With PBEsol, we obtain for Ag4Mg2Ge2Te5S3 (P1) a me* of 0.19 m_e.
Calculations on Ba4ZrTiSn2O12 (I4/mmm) with PBEsol yield a me* of 0.31 m_e.
Calculations on CaMg5W2O12 (P-1) with PBEsol (remark: doubtful) yield a me* of 1.69 m_e.
With vdW-DF-cx, we obtain for MoO3-II (P21/m) a me* of 0.94 m_e.
With r²SCAN+D3(BJ), we obtain for NaLi3C2O6 (C2/m) a me* of 0.77 m_e.
Calculations on an ultrathin sheet of HfPt2S6 (P-31m) (1L) with SCAN yield a me* of 1.03 m_e.
With PBEsol, we obtain for Ag6AsPS8 (Pm) a me* of 0.16 m_e.
With r²SCAN, we obtain for ZrSi2O6 (C222) a me* of 0.60 m_e.